Computed values

slab model of the orthorhombic Pca21 HfO2 (001) surface (free-standing, 6 cation layers), polar axis c, 1×2 cell, with 2 × (OH⁻ added on the positive face and H⁺ added on the negative face), doped with 1 N for O and 1 F for O per 52 Å² cell, dopants in the outermost cation layer at the polarization's negative face | r2SCAN+rVV10 (remark: not checked against measurements) | mean change on doping in the bond vectors of cation layer 1, counted from the polarization's positive face 0.00 Å | mean change on doping in the bond vectors of cation layer 2, counted from the polarization's positive face 0.00 Å | mean change on doping in the bond vectors of cation layer 3, counted from the polarization's positive face 0.01 Å | mean change on doping in the bond vectors of cation layer 4, counted from the polarization's positive face 0.02 Å | mean change on doping in the bond vectors of cation layer 5, counted from the polarization's positive face 0.07 Å | mean change on doping in the bond vectors of cation layer 6, counted from the polarization's positive face 0.22 Å